Calculated properties

Formula, Space group, Case, Method, Remark, E_surf [J m⁻²], experiment
ordered Hf0.5Ti0.5O2, "P21/c, #14", "(001) face, slab thickness = 10.4 Å", PBE, -, 1.05, -
α-quartz SiO2, "P3121, #152", "(0001) face, slab thickness = 9.1 Å", PBEsol, -, 2.40, "SiO2 (quartz, P3121): mean surface energy 0.78 J/m² (powder)"
Co2ZnSn, "P4/mmm, #123", "(110) face, slab thickness = 6.4 Å", PBE, doubtful: it includes the strain energy of another functional's geometry, 0.96, -
InAlN2, Pmc21, "(010) surface, 11.6 Å film", MACE-MPA-0 (machine-learned potential), -, 1.44, -